Computed values

- calcium pyrovanadate (Ca2V2O7) (C2/m, No. 12), antisite vanadium on the Ca sublattice, Δμ at the growth limit of lowest defect ΔH_f: r2SCAN with HSE06 band edges defect formation energy with E_F halfway between the VBM and CBM 0.01 eV
- V5W3(010) surface (Cmmm, No. 65), outermost layer V2W2, subsurface V3W and, on the other side, outermost layer V3W, subsurface V2W2: r2SCAN meta-GGA mean surface energy γ 3.00 J m⁻², mean tensile surface stress averaged over in-plane directions 3.1 N/m
- rhombohedral LAO, Al-site Si next to O-site F: r2SCAN meta-GGA minimum energy found with respect to the nearest pair for charge +2 and defect–defect distance 4.14 Å -0.13 eV, minimum energy found with respect to the nearest pair for charge +2 and defect–defect distance 4.34 Å -0.13 eV, minimum energy found with respect to the nearest pair for charge +2 and defect–defect distance 4.35 Å -0.13 eV
- As3Ga5S3 (Pmm2, No. 25), Ga-site Si, 2g site at (0, 0.35, 0.03): HSE06 hybrid DFT (remark: further charges may be stable) (+/-) transition level above the valence band 1.68 eV, (+/-) transition level below the conduction band 0.03 eV
- low-temperature Ge3Ru2, Ge-site Al, defect on 8d at 0.17, 0.07, 0.59, under the growth conditions where it forms most easily: r2SCAN with HSE06 band edges ΔE_f(q = 0) with the Fermi energy at the VBM 0.36 eV, ΔE_f(q = -1) with the Fermi energy at the VBM 0.36 eV
- F6NiPt(10-14) surface (R-3, No. 148), outermost layer half a plane of F, subsurface half a plane of F and NiPtF2: r2SCAN+U F surface-atom displacement along the outward normal, referenced to the slab center -0.03 Å
- Ag5CsTe3 (P4_2/mnm, No. 136), Te-site I, Wyckoff 4f, x = 0.4, y = 0.4, z = 0: DD-RSH-CAM (+/0) donor level above the valence band 0.67 eV, (+/0) donor level below the conduction band 0.01 eV
- ClHMgS (P6_3mc, No. 186): r2SCAN+rVV10 bulk layer spacing d 5.90 Å, d_min (interlayer, atom to atom) 2.94 Å
- trinickel phosphide (Ni3P) (I-4, No. 82), (101) surface, outermost layer P, subsurface Ni: r2SCAN meta-GGA WF 5.0 eV
- 2H-molybdenum diselenide, Se-site vacancy: DD-RSH-CAM (remark: The perfect crystal gains by a distortion that a defect or a carrier set off in another calculation, so it is probably unstable at 0 K, and these numbers are for the undistorted form) (0/-) acceptor level above the valence band 0.88 eV, (0/-) acceptor level below the conduction band 0.57 eV
- MgAs2 (I4122), N on As's site, in the growth that favours it most: r2SCAN with HSE06 band edges ΔE_f(q = 0) with the Fermi energy at the VBM 2.21 eV, ΔE_f(q = -1) with the Fermi energy at the VBM 4.18 eV, ΔE_f(q = -2) with the Fermi energy at the VBM 5.47 eV
- Au3GeSr(100) surface (P4/nmm, No. 129), outermost layer half a plane of SrAuGe, subsurface 2 Au: r2SCAN meta-GGA Ge surface-atom displacement along the outward normal, referenced to the slab center 0.09 Å, Sr surface-atom displacement along the outward normal, referenced to the slab center -0.24 Å, Au surface-atom displacement along the outward normal, referenced to the slab center -0.23 Å
- cubic scandia, interstitial Ru: HSE06 hybrid DFT (remark: further charges may be stable) zero-phonon line for hole capture in charge state +1 4.03 eV, relaxation energy for hole capture in charge state +1 1.40 eV, mean phonon energy of the q → q + 1 hole-capture transition with q = +1 66 meV, Huang–Rhys factor (lower bound) for hole capture in the +1 charge state 21.2, classical activation barrier to radiationless hole capture at a centre of charge +1 1.24 eV, photoluminescence peak energy for radiative recombination of a valence-band hole with the defect in charge state +1 2.64 eV
- lanthanum oxytelluride (La2O2Te) (I4/mmm, No. 139), (001) surface, outermost layer half a plane of Te, subsurface La: r2SCAN meta-GGA offset of the empty surface band minimum below the bulk CBM 0.24 eV, azimuthally averaged tensile surface stress 0.0 N/m
- Ag2CdS3SeSi (Cm, No. 8), neutral Se-site vacancy, under selenium-rich conditions: r2SCAN meta-GGA ΔE_f without atomic relaxation 3.43 eV, net moment change 0.0 Bohr magnetons
- CsCl-type BePd(111) surface, outermost layer half a plane of Pd, subsurface Be: r2SCAN meta-GGA Pd surface-atom displacement along the outward normal, referenced to the slab center -0.22 Å
- La2O4SeSi (Pbcm, No. 57), La-site Mg, Wyckoff 4d, x = 0.38, y = 0.54, z = 0.25: r2SCAN with HSE06 band edges (remark: further charges may be stable) (0/-) acceptor level above the valence band 0.80 eV, (0/-) acceptor level below the conduction band 2.95 eV
- Cd5TeS4 (I-4m2), Te on Cd's site, site 2a at 0 0 0: DD-RSH-CAM (remark: further charges may be stable) (2+/+) double donor level above the valence band 0.15 eV, (2+/+) double donor level below the conduction band 1.62 eV, (+/0) donor level above the valence band 0.56 eV, (+/0) donor level below the conduction band 1.20 eV, (0/-) acceptor level above the valence band 1.70 eV, (0/-) acceptor level below the conduction band 0.06 eV
- alpha-quartz silicon dioxide, Si-site B next to Si-site As: HSE06 hybrid DFT magnetic moment (q = +1) 1 Bohr magnetons, magnetic moment (q = 0) 0 Bohr magnetons
- CdMgO2 (R3m, No. 160), O-site Cl, at (0, 0, 0.37), Wyckoff 3a: HSE06 hybrid DFT (+/0) donor level above the valence band 2.11 eV, (+/0) donor level below the conduction band 0.06 eV
- HZO (HfZrO4) (Pc, No. 7), Hf-site W next to Hf-site Si, chemically ordered alloy: HSE06 hybrid DFT E_bind for Si_{Hf}^+ + W_{Hf}^2+ → (Si_{Hf}-W_{Hf})^3+ (positive = bound) 0.31 eV, E_bind for Si_{Hf}^0 + W_{Hf}^2+ → (Si_{Hf}-W_{Hf})^2+ (positive = bound) 0.70 eV, E_bind for Si_{Hf}^0 + W_{Hf}^+ → (Si_{Hf}-W_{Hf})^+ (positive = bound) 0.49 eV, E_bind for Si_{Hf}^0 + W_{Hf}^0 → (Si_{Hf}-W_{Hf})^0 (positive = bound) 0.08 eV, E_bind for Si_{Hf}^0 + W_{Hf}^- → (Si_{Hf}-W_{Hf})^- (positive = bound) 0.40 eV
- NiAs-type chromium(II) selenide: r2SCAN meta-GGA magnetization M 2.0 μB/atom
- GaInO3(0001) surface (R-3, No. 148), outermost layer Ga, subsurface 3 O: r2SCAN meta-GGA azimuthally averaged tensile surface stress -4.1 N/m
- ErH2K3O10Si3 (Pnma, No. 62), K-site vacancy, defect on 8d at 0.14, 0.02, 0.41, under the growth conditions where it forms most easily: r2SCAN with HSE06 band edges (remark: further charges may be stable) defect formation energy with E_F halfway between the VBM and CBM 0.01 eV